DFT results

Task: estimate the HSE result for a normal Si-O bond in the near-interface region of SiO2 on GaN(1-100) (1.3 Å into the amorphous SiO2 from interface 1, total charge 0, reaction: among the atoms of Si-O + a free H atom, a step that forms O-H) (remark: one path at one site in one model; a more direct path may be much lower; not checked against measurements).
Answer: ETS − EIS 1.08 eV

Task: estimate the r2SCAN ΔSCF result for the germanium–vacancy complex (Ge_Si–V_C) in 4H-SiC (4H polytype, charge -2, on the C site with 4 Si at 1.89 Å and the Si site with 4 C at 1.89 to 1.90 Å, atom: C with 3 Si at 1.86 to 1.88 Å and 1 Ge at 2.04 Å, 2.0 Å from the defect) (remark: such values missed their lab check).
Answer: carbon 1s core-electron binding energy minus its value at the same site in the defect-free lattice -0.78 eV, C 1s core-level shift with respect to the site-averaged pristine bulk value -0.75 eV, initial-state contribution to the C 1s core-level shift relative to the same site in the perfect crystal -0.55 eV and final-state contribution to the C 1s core-level shift relative to the same site in the perfect crystal -0.23 eV

Task: estimate the r2SCAN with HSE06 band edges result for rhenium incorporated on the aluminum sublattice in luzonite Ga0.75Al0.25As in P-43m (chemically ordered alloy) (remark: such peaks were too low in GaN).
Answer: peak photon energy emitted if electron capture by the +1 charge state is radiative 1.19 eV

Q: What does GGA-PBEsol give for a single hafnium adatom at the B-type step edge, with its triangular microfacet, on rhodium (111)?
A: The step-foot site energy referenced to the terrace is -0.901 eV.

Q: What does HSE give for interstitial-type Cl defect near the boundary of non-crystalline HfO2 on non-crystalline InGaZn4O7 (3.2 Å into the amorphous InGaZn4O7 from interface 2, bonded to 3 Hf + 1 In + 1 Zn at charge +3, bonded to 2 Zn at charge -1, Fermi level at the VBM of amorphous InGaZn4O7, against Cl2 molecules) (remark: one site in one model; includes a wider rearrangement of the stack; not converged with the cell's size; its depth differs with its charge; not checked against measurements)?
A: The ΔEf, charge state +3 is -1.08 eV and the ΔEf, charge state +2 is -0.57 eV.

Q: What does ωB97M-V/SMD//B3LYP-D4 give for the first intermediate in the aqueous cleavage of the Si-N bond of Si(OSi(OH)3)(OH)2-NHSiH3 (a cluster model of nitride with silica on it) by F⁻ with NH4⁺ (3 further explicit waters, etchant at 1 mol/L, its parts already together, associative path; at this point: adduct)?
A: The Si-N Wiberg bond order (bond to the leaving group) is 0.75, the partial charge on the central Si from IAO population analysis is 1.86 e, the q_IAO(leaving N) is -1.19 e and the Wiberg bond order (WBO) of the new silicon–fluorine bond is 0.47.

Task: estimate the HSE06 at r2SCAN's lattice result for the beryllium–iron complex (Be_Ga–Fe_Ga) in beta-Ga2O3 (charge +1, at a 4-fold site of Ga and a 6-fold site of Ga, C1 symmetry, local vibrational mode: the highest of 2) (remark: its lab check passed, but had no case like this).
Answer: harm. freq. 932 cm-1

Q: What does r²SCAN give for the strontium–titanium complex (Sr_Hf–Ti_Hf) in monoclinic HfO2 in P21/c (most favourable atomic arrangement for each defect charge) (remark: the pair may not be bound; not checked against measurements)?
A: The relaxation volume (charge state -3, electron reservoir at the VBM) is 16.4 Å3 and the relaxation volume for q = -3, EF at the CBM is 13.8 Å3.

Q: What does r2SCAN molecular dynamics give for one impact of a neutral 35 eV Ar atom on a-SiO2 surface with 4.1 Si-CH3 moieties per nm² (normal-incidence trajectory aimed 0.1 Å off the centre of the widest gap between topmost atoms, 1.83 Å from O 1.7 Å below the top and 1.53 Å from O 2.5 Å below the top, slab at 0 K) (remark: the total energy wasn't well conserved; one trajectory, not a mean; a learned potential made the glass)?
A: The max. recoil energy (target O atoms) is 10.00 eV, the max. recoil energy (target Si atoms) is 2.07 eV, the max. recoil energy (target C atoms) is 0.44 eV and the max. recoil energy (target H atoms) is 0.34 eV.

Task: estimate the rev-vdW-DF2 on r2SCAN+rVV10 geometries result for the reaction Sn-O + NH3 → Sn-NH2 + H-O of one molecule with one Sn-O bond in amorphous phase of SnO2 (single 2.05 Å bond picked for low TS energy, attacked Sn 5-fold coordinated by O, leaving O 3-fold coordinated by Sn with its other bonds at 106° and 126° to this one) (remark: barely checked against measurements; a learned potential made the glass; other bonds change too; probably about 0.2 eV too low, to judge by coupled cluster on molecules; the search is unsure in glasses with a metal; includes the molecule's move from another atom, where it may react more easily; the attacked bond doesn't fully break).
Answer: E_act with respect to the molecule's most favorable state next to the bond 0.44 eV

Q: What does r2SCAN+rVV10 give for rock salt AlN with C on 2.08% of the anion sites and O on 2.08% of the anion sites (Al48CN46O supercell, cell shape and volume relaxed to zero stress)?
A: The effective number of nearest neighbors of O is 5.9 and the average bond length lav of O is 2.078 Å.

Task: estimate the RPBE on rescaled r2SCAN geometries result for a free-standing 0.59 nm diameter [0001] nanowire of Ni2Al3 in P-3m1 (10 atoms per unit cell, composition Al6Ni4) (remark: not checked against measurements).
Answer: excess energy with respect to bulk at 0 K 1.015 eV/atom and excess energy per unit nominal surface area at 0 K 1.73 J/m^2